Computed values

## Cr2Co [Fd-3m]
PET-MAD-S 1.6 (machine-learned potential) results
volume: 11 Å3/atom

## Mg2CdSc6In3 [C2/m], +2.4% biaxial strain in the (100) plane
DFT (LDA) results
volume: 21 Å3/atom

## ordered Cd0.4Zn0.6Te [I-4m2]
bond-order (force field) results
volume: 30 Å3/atom

## La2NiZn [Amm2], at 6 GPa
DFT-PBEsol results
volume: 21 Å3/atom